Simulation summary

Crystal & Symmetry & Case & Functional & Result \\
\hline
ordered Hf$_{0.5}$Ti$_{0.5}$SeTe & #156 & - & r²SCAN+D3(BJ) & a 3.753 Å; lattice constant c 25.78 Å \\
CrFe$_8$Ge$_3$ & #5 & long dopant–dopant distance & DFT-PBEsol & a 9.676 Å; cell length b 8.804 Å; lattice constant c 6.525 Å; minimum Cr–Cr separation 4.129 Å \\